First-principles data

We ran rSCAN on Mo3Fe3Ge2 (space group Pmmm) and found that its DOS within ~0.2 eV of EF is 0.626 states/eV per atom, its spin polarization ratio near the Fermi energy is 1.40 % and its highest spin moment of any atom is 2.786 μB.